Computed values

crystal, system, method, remark, Ga 1s XPS binding energy shift (initial-state approximation) referenced to the mean of all Ga sites in the defect-free film [eV], initial-state chemical shift of the Ga 1s XPS binding energy from the same atom's defect-free value [eV]
amorphous InGaZnO4 (cooled at 270 K/ps), "Ga atom (bonded to 4 O; 2.89 Å from the defect) at an O vacancy holding one H (charge +1; as H on metal; the missing O was bonded to 2 In, 1 Ga and 1 Zn; nearest metals In at 2.0 Å, Zn at 2.2 Å, In at 2.8 Å, Ga at 3.3 Å and Ga at 3.5 Å)", DFT-r2SCAN, "not checked against measurements; a learned potential made the glass; includes a lasting rearrangement of the glass; without the cell's charged background, about 0.2 eV higher per unit of positive charge; with the core hole its sign may differ", -0.12, -0.22